First-principles data

We ran r²SCAN on Zn2GeSiAs4 in I-4 and found that its net magnetization is 0.00 μB/atom.

When calcium magnesium platinum phosphide (CaMgPt2P2) in Pmc2_1 is calculated with r²SCAN, the net magnetization is 0.00 μB/atom.

When intermetallic CsTl4Bi2 in P4_2/mnm is calculated with r2SCAN+rVV10, the net magnetization is 0.00 μB/atom.

When lanthanum sulfide (La10S19) in P4_2/n is calculated with r2SCAN+rVV10, the net magnetization is 0.00 μB/atom.